{"formula": "Ta4Mn3Fe", "sg": "Pmmm", "case": "(001) surface, ending in TaFe over TaMn and, on the other side, ending in TaMn over TaMn and TaMn", "xc": "r²SCAN", "mean E_surf [J/m²]": 2.76, "mean direction-averaged surface stress (tensile positive) [N/m]": 2.9}
{"formula": "Ca4Nb2O9", "sg": "No. 14", "case": "antisite niobium on the calcium sublattice, Wyck. 2d, x/a = 0.5, y/b = 0, z/c = 0.5", "xc": "HSE06", "(+3/+2) thermodynamic transition level above the valence band edge [eV]": 3.98, "(+3/+2) thermodynamic transition level below the conduction band edge [eV]": 0.97, "(+2/+1) thermodynamic transition level above the valence band edge [eV]": 4.42, "(+2/+1) thermodynamic transition level below the conduction band edge [eV]": 0.53, "(+1/0) thermodynamic transition level above the valence band edge [eV]": 4.45, "(+1/0) thermodynamic transition level below the conduction band edge [eV]": 0.50}
{"formula": "Ta2IrTe6", "sg": "No. 12", "xc": "r2SCAN+rVV10", "single-layer thickness (outermost atoms, center to center) [Å]": 4.08, "stacking period per layer in the parent crystal [Å]": 6.48, "distance of closest approach between atoms of different layers [Å]": 3.57}
{"formula": "zinc-blende BeS", "case": "lithium interstitial", "xc": "HSE06", "(+1/0) thermodynamic transition level above the valence band edge [eV]": 3.99, "(+1/0) thermodynamic transition level below the conduction band edge [eV]": 0.10}
{"formula": "Lu2Ge2O7", "sg": "No. 2", "case": "hydrogen interstitial", "xc": "HSE06", "(+1/-1) thermodynamic transition level above the valence band edge [eV]": 3.81, "(+1/-1) thermodynamic transition level below the conduction band edge [eV]": 1.49}
{"formula": "C4H12CaO10(001) surface", "sg": "No. 2", "case": "terminated by half a plane of O, with 2 H beneath", "xc": "r2SCAN+rVV10", "height of occupied surface states above the valence-band maximum (VBM) [eV]": 0.17, "tensile surface stress τ averaged over in-plane directions [N/m]": 0.7}
{"formula": "Tl2HfSe3", "sg": "P21/m", "case": "Tl vacancy, site 2e at 0.06 0.25 0.16", "xc": "HSE06", "(0/-1) thermodynamic transition level above the valence band edge [eV]": 0.00, "(0/-1) thermodynamic transition level below the conduction band edge [eV]": 1.02}
{"formula": "Cu10Te4S13", "sg": "No. 8", "case": "chlorine dopant on a sulfur site, at (0.37, 0.37, 0.52) on the 4b Wyckoff position", "xc": "r2SCAN with HSE06 band edges", "remark": "further charges may be stable", "ZPL for capture of a valence-band hole (initial charge state -1) [eV]": 0.98, "structural relaxation energy after a defect of charge -1 captures a hole [eV]": 0.10, "⟨ħω⟩ (h⁺ capture, initial q = -1) [meV]": 22, "Huang–Rhys factor (lower bound) for hole capture in the -1 charge state": 4.3, "ΔEb (classical, nonradiative hole capture, q = -1) [eV]": 2.05, "PL peak position for radiative hole capture by the -1 charge state [eV]": 0.88}
{"formula": "CuGa3As2Se2", "sg": "P-4m2", "case": "(114) surface, ending in CuGa3As2Se2 over CuGa3As2Se2, from the bulk band edges", "xc": "HSE06", "E_vac − E_VBM [eV]": 5.28}
{"formula": "TiPdGe", "sg": "No. 189", "case": "neutral palladium vacancy defect, Pd-rich conditions", "xc": "r²SCAN", "defect formation energy without geometry optimisation [eV]": 1.99, "total magnetic moment change ΔM [μB]": 0.0}
{"formula": "BaBiBS4", "sg": "No. 12", "case": "hydrogen interstitial, in the growth limit that most favours this defect", "xc": "r2SCAN with HSE06 band edges", "formation energy E_f of the defect with charge +1 for a Fermi level at the top of the valence band [eV]": -0.59, "formation energy E_f of the defect with charge -1 for a Fermi level at the top of the valence band [eV]": 2.90}
{"formula": "zincospiroffite (Zn2Te3O8)", "case": "antisite zinc on the tellurium sublattice, site 4e, (x, y, z) = (0, 0.87, 0.25), μ limit with the lowest defect E_form", "xc": "r2SCAN with HSE06 band edges", "remark": "further charges may be stable", "midgap formation energy [eV]": 1.64}